Simulation summary

Calculations on orthorhombic ordered Mg₀.₅Cd₀.₅S₀.₅Se₀.₂₅Te₀.₂₅ (space group Amm2) with PET-OMat-S (machine-learned potential) yield a lowest optical phonon frequency at Γ (imaginary shown as negative) of 37.31 1/cm.
Calculations on trigonal RbAgSiH₆ (space group P312) with SevenNet-0+D3(BJ) (machine-learned potential) yield a lowest optical phonon frequency at Γ (imaginary shown as negative) of -110.2 1/cm.
With GGA-PBEsol, we obtain for rhombohedral ordered Mg₀.₅Cd₀.₅S₀.₇₅Se₀.₂₅ (space group R3m) a lowest optical phonon frequency at Γ (imaginary shown as negative) of 36.64 1/cm, an absorption edge at α = 10 μm⁻¹ of 3.166 eV, a reflectance at 589 nm of 19.51 %, an index of refraction at 589 nm of 2.555, a 589 nm extinction coefficient of 0.242 and an index of refraction at 193 nm of 2.298.
With PET-OMat-S (machine-learned potential), we obtain for CdHgZn2Te4 (space group Pm) a lowest optical phonon frequency at Γ (imaginary shown as negative) of 19.47 1/cm.
Calculations on tetragonal Ge₃SeTe₂ (space group I4/mmm) with SevenNet-0 (machine-learned potential) yield a lowest optical phonon frequency at Γ (imaginary shown as negative) of -114.4 1/cm.
With EAM (force field), we obtain for rhombohedral intermetallic CoAu₆ (space group R3̄m) a lowest optical phonon frequency at Γ (imaginary shown as negative) of 23.30 1/cm.
With GGA-PBEsol, we obtain for rhombohedral ordered MgGa₀.₅Al₁.₅O₄ (space group R3m) a lowest optical phonon frequency at Γ (imaginary shown as negative) of 211.7 1/cm, a relative permittivity ε_r (electronic contribution, averaged over directions) of 3.324, a static refractive index n(0) averaged over directions of 1.823 and a birefringence Δn (n_e − n_o) of 0.004.
With B3LYP, we obtain for tetragonal tin zirconium oxide Sn₂ZrO₄ (space group P4₂/mbc) a lowest optical phonon frequency at Γ (imaginary shown as negative) of 57.81 1/cm.
With PET-OMat-S (machine-learned potential), we obtain for rhombohedral Ga₇As₆Sb (space group R3m) a lowest optical phonon frequency at Γ (imaginary shown as negative) of 31.26 1/cm.
Calculations on trigonal ordered In₀.₂₅Ga₀.₇₅As₀.₇₅Sb₀.₂₅ (space group P3m1) with SOGGA yield a lowest optical phonon frequency at Γ (imaginary shown as negative) of 34.22 1/cm.
With GGA-PBEsol, we obtain for orthorhombic ordered In₀.₅Ga₀.₅Bi (space group Pmm2) a lowest optical phonon frequency at Γ (imaginary shown as negative) of 16.49 1/cm.
Calculations on Pd4Au2Ag3 (space group C2/m) with GGA-PBEsol yield a lowest optical phonon frequency at Γ (imaginary shown as negative) of 65.44 1/cm.
With HSEsol, we obtain for HfMn2P2 (space group I4/mmm) a lowest optical phonon frequency at Γ (imaginary shown as negative) of 124.8 1/cm.
Calculations on RbKNaSb (space group P-6m2) with PET-MAD-S 1.6+D3(BJ) (machine-learned potential) yield a lowest optical phonon frequency at Γ (imaginary shown as negative) of 39.10 1/cm.
With rVV10, we obtain for monoclinic C₆H₃F₃ (space group C2/c) (external pressure of 3 GPa) a lowest optical phonon frequency at Γ (imaginary shown as negative) of 48.32 1/cm.
With Stillinger-Weber (force field), we obtain for trigonal Cd₅HgS₃Se₃ (space group P3m1) a lowest optical phonon frequency at Γ (imaginary shown as negative) of 34.30 1/cm.
With PET-OMat-S (machine-learned potential), we obtain for Mg2ZnAs2 (space group Ibam) a lowest optical phonon frequency at Γ (imaginary shown as negative) of 71.07 1/cm.
With GGA-PBEsol, we obtain for monoclinic iron vanadium oxide FeVO₄ (space group C2/m) (remark: not the ground state; doubtful) a lowest optical phonon frequency at Γ (imaginary shown as negative) of 114.2 1/cm.
With PET-OMat-S (machine-learned potential), we obtain for CoNiAl (space group P3m1) a lowest optical phonon frequency at Γ (imaginary shown as negative) of 78.09 1/cm.
Calculations on Ca3Mn2CoRu3As6 (space group F222) with MACE-MPA-0 (machine-learned potential) yield a lowest optical phonon frequency at Γ (imaginary shown as negative) of 54.20 1/cm.
With GGA-PBEsol, we obtain for orthorhombic barium lead hafnium oxide BaPbHf₂O₆ (space group Pmm2) (applied [001]–[010] shear of +4.5%) a lowest optical phonon frequency at Γ (imaginary shown as negative) of 38.80 1/cm, a relative permittivity ε_r (electronic contribution, averaged over directions) of 5.330 and a static refractive index n(0) averaged over directions of 2.309.
With GGA-PBEsol, we obtain for Ba2Au3Pb4As (space group P-4m2) a lowest optical phonon frequency at Γ (imaginary shown as negative) of 17.38 1/cm.
With PET-MAD-S 1.6+D3(BJ) (machine-learned potential), we obtain for rhombohedral potassium cobalt oxide KCoO₂ (space group R3̄m) a lowest optical phonon frequency at Γ (imaginary shown as negative) of 141.9 1/cm.
With GGA-PBEsol, we obtain for WMoCr2C2 (space group Pm) a lowest optical phonon frequency at Γ (imaginary shown as negative) of 152.4 1/cm.
With CHGNet 0.3.0+D3(BJ) (machine-learned potential), we obtain for orthorhombic C₆H₁₀N₂O₄ (space group Ibam) (external pressure of 4.5 GPa) a lowest optical phonon frequency at Γ (imaginary shown as negative) of 43.45 1/cm.
With PET-MAD-S 1.6 (machine-learned potential), we obtain for orthorhombic intermetallic MgAg₃ (space group Pmmn) a lowest optical phonon frequency at Γ (imaginary shown as negative) of 68.05 1/cm.
With r2SCAN+D3(BJ), we obtain for C2H8FN4O4P (space group Cc) a lowest optical phonon frequency at Γ (imaginary shown as negative) of 28.00 1/cm.
Calculations on tetragonal potassium aluminum hydride K₂AlH₅ (space group P4/mmm) with PET-OMat-S (machine-learned potential) yield a lowest optical phonon frequency at Γ (imaginary shown as negative) of 93.13 1/cm.
With MACE-MPA-0 (machine-learned potential), we obtain for SrMg4O5 (space group C2/m) a lowest optical phonon frequency at Γ (imaginary shown as negative) of 147.2 1/cm.
Calculations on Pb4GeS2Se3 (space group R-3m) with PET-OMat-S (machine-learned potential) yield a lowest optical phonon frequency at Γ (imaginary shown as negative) of -57.89 1/cm.
With PET-MAD-S 1.6 (machine-learned potential), we obtain for monoclinic Pb₅SiC₄ (space group Cm) a lowest optical phonon frequency at Γ (imaginary shown as negative) of 16.73 1/cm.
Calculations on Li2RhGa (space group F-43m) (+1.2% biaxial strain in the (001) plane) with GGA-PBEsol yield a lowest optical phonon frequency at Γ (imaginary shown as negative) of 175.0 1/cm.